HSE06 run on Cr-Al compound CrAl4 in I4/m, AFM stacking of FM (110) layers finished: calculated band gap = 0.00 eV
GW (G0W0 from HSE06) run on Na2La2SbCl5 in I4/mmm finished: calculated band gap = 0.86 eV
rev-vdW-DF2 run on HfSn2SSe5 in P3m1, +1.5% [1-100] uniaxial strain finished: energy relative to the unstrained cell = 1.702 meV/atom, uniaxial stress, positive in tension = 1.454 GPa
rVV10 run on C10H8BrN3O2 in P21/m, +2% isotropic strain within the (001) plane finished: energy relative to the unstrained cell = 0.825 meV/atom, mean in-plane stress, positive in tension = 0.573 GPa
MACE-MPA-0 (machine-learned potential) run on Mn3Zn11 in Immm, -2% biaxial strain in the (001) plane finished: energy relative to the unstrained cell = 5.813 meV/atom, mean in-plane stress, positive in tension = -3.252 GPa
PET-OMat-S (machine-learned potential) run on Mg-La-Au-Ag compound Mg4La2AuAg in Pm finished: bulk modulus = 48 GPa
HSE06 run on CdMnOS in Pmmn, spins parallel finished: calculated band gap = 0.00 eV
DD-PBE0 run on C26H18Se2 in P-1, at 2 GPa finished: calculated band gap = 3.32 eV
r2SCAN+D3(BJ) run on silver gold gallium oxide (AgAuGa2O4) in C2 finished: mean distance from the Ga site to its 4 nearest neighbours = 1.884 Å
HSE06+D3(BJ) run on C8H8BrNO2 in P21 finished: calculated band gap = 3.36 eV
TM run on Mg3S2Se in Imm2 finished: volume = 23.5 Å³/atom
r²SCAN run on Zr-Sn-Fe-Co compound Zr2Sn2FeCo in P4212 finished: magnetic moment = 0.51 μB/atom
HSE06 run on sodium niobium tungsten oxide (NaNbWO6) in P-421m, -1% isotropic strain within the (001) plane finished: lattice constant a = 4.691 Å, lattice constant c = 10.07 Å, density = 5.934 g/cm³, mean distance to the nearest neighbour = 1.896 Å, shortest distance from Nb to its first shell of neighbours = 1.886 Å, longest distance from Nb to its first shell of neighbours = 2.054 Å
r2SCAN+D3(BJ) run on WTiS2Se2 in P-6m2, (0001) plane strained biaxially by +2.4%, remaining dimensions unchanged (remark: doubtful: the average over energy may be far from the value at the Fermi level itself, and can even change the other way) finished: density of states within about 0.2 eV of the Fermi level = 0.499 states/eV per atom
PBEsol run on Ca2PtO4 in Cmmm, at 6 GPa (remark: doubtful) finished: hole mass (harmonic mean over directions) = 1.598 m_e
SOGGA11 run on Ba-Au-Al-Ga compound BaAu2AlGa in Pmm2 finished: density of states within about 0.2 eV of the Fermi level = 0.586 states/eV per atom
PBEsol run on Cs2MnF6 in P-3m1, -2% biaxial strain in the (0001) plane finished: volume = 17.3 Å³/atom
r²SCAN run on Au-Cd compound AuCd4 in I4/m, same cell size and shape as AuAg4 finished: density of states within about 0.2 eV of the Fermi level = 0.261 states/eV per atom
r2SCAN+rVV10 run on KZnSbBr2Cl4 in C2 finished: calculated smallest direct gap = 3.449 eV
BLYP run on copper zinc tin oxide (Cu2ZnSnO4) in P1 finished: electron effective mass = 0.46 m_e
DD-RSH-CAM run on lithium platinum bromide (Li2PtBr6) in Fm-3m finished: calculated band gap = 2.81 eV
r2SCAN+D3(BJ) run on C2H2N4O12 in P21/c, -1.2% biaxial strain in the (010) plane finished: calculated band gap = 4.50 eV
HSE06 run on Ag2MnSeO6 in R3 finished: magnetic moment = 0.30 μB/atom
HSE06 run on zirconium gallium boride (Zr2GaB) in R-3m, +1% isotropic strain within the (11-20) plane finished: calculated band gap = 0.00 eV